DFT results

Compound, Case, Functional, Remark, Energy of the bulk counterpart under the same strain above the strain-free bulk P21/c phase [meV per cation]
a free-standing (011) film of 8 cation layers cut from polar orthorhombic (Pca21) Hf0.5Zr0.5O2, "polar axis c, Hf and Zr in alternate planes, at -1.5% biaxial strain, bare", r²SCAN on r²SCAN+rVV10 geometries, not checked against measurements, 78.8